Calculated properties

At the r2SCAN level, Nb6PtAl (210) [#200] shows a surface energy of 2.46 J/m2.
At the r2SCAN+rVV10 level, KMg2BiSe (010) [#63] (remark: may be polar) shows a surface energy of 0.69 J/m2.
According to r2SCAN+U, Mn3Ta2O8 (121) [#88] has a surface energy of 0.98 J/m2.
At the r2SCAN level, CuSc2Te4 (311) [#227] shows a surface energy of 0.50 J/m2.
According to r2SCAN+rVV10, the (1-10) surface of LiAgTe6 [P1] has a surface energy of 0.29 J/m2.
According to r2SCAN+rVV10, In4Ge4O13F (331) [#216] has a surface energy of 1.14 J/m2.
At the r2SCAN level, the (001) surface of ScHf4Tc3O [P4/mmm] shows a surface energy of 1.34 J/m2.
According to r2SCAN, the (210) surface of D03 Ta3W [Fm-3m] has a surface energy of 3.03 J/m2.
At the r2SCAN level, a (11-1) slab of LuYO2(O2) [#8] shows a surface energy of 1.02 J/m2.
At the r2SCAN level, the (101) surface of Al11O15N [P1] shows a surface energy of 1.99 J/m2.
According to r2SCAN, the (311) surface of La6Mg23Si [Fm-3m] has a surface energy of 0.92 J/m2.
At the r2SCAN level, LiMg2Ga4 (001) [#139] shows a surface energy of 0.73 J/m2.
At the r2SCAN+rVV10 level, boron phosphide (21-30) [#186] shows a surface energy of 2.34 J/m2.
According to r2SCAN+rVV10, the (40-3) surface of Y2BC [C2/m] has a surface energy of 1.24 J/m2.
According to r2SCAN, K6Mg3As4S12 (211) [#220] has a surface energy of 0.30 J/m2.
At the r2SCAN level, NiAs-type beryllium telluride (10-10) (remark: perhaps lowered by a distortion) shows a surface energy of 0.12 J/m2.
According to r2SCAN, the (10-1) surface of Pt4SeS3 [P2] (remark: may be polar) has a surface energy of 1.17 J/m2.
At the r2SCAN level, TiNbRu2 (321) [#221] shows a surface energy of 2.51 J/m2.
According to r2SCAN, LaOSe (311) [#64] has a surface energy of 0.56 J/m2.
According to r2SCAN, the (20-1) surface of LuBN2 [P21] has a surface energy of 1.56 J/m2.
According to r2SCAN, LuCuZnAs2 (11-1) [#10] has a surface energy of 0.54 J/m2.
At the r2SCAN level, PdPtSe2 (001) [#84] shows a surface energy of 0.79 J/m2.
According to r2SCAN, Sc2Tc3Ru (10-10) [#194] has a surface energy of 2.25 J/m2.
At the r2SCAN level, aluminum antimonate (010) [#13] shows a surface energy of 1.60 J/m2.
At the r2SCAN level, LiMnCuAl (210) [#216] shows a surface energy of 1.51 J/m2.
According to r2SCAN, the (100) surface of CdZnP4 [Pna21] has a surface energy of 0.48 J/m2.
According to r2SCAN+rVV10, the (201) surface of SeO2 [P42/mbc] has a surface energy of 0.38 J/m2.
According to r2SCAN+rVV10, Ag5Br2Cl4 (11-20) [#166] has a surface energy of 0.26 J/m2.
At the r2SCAN+rVV10 level, ordered Na0.5Li0.5Ca2SbO (102) [#123] shows a surface energy of 1.05 J/m2.
At the r2SCAN level, holmium dodecaboride (100) [#225] shows a surface energy of 2.73 J/m2.
According to r2SCAN, ordered Hg0.25Cd0.75Sb0.75As0.5P0.75 (103) [#4] has a surface energy of 0.48 J/m2.
According to r2SCAN, BaMg3Zn2 (20-21) [#191] has a surface energy of 0.70 J/m2.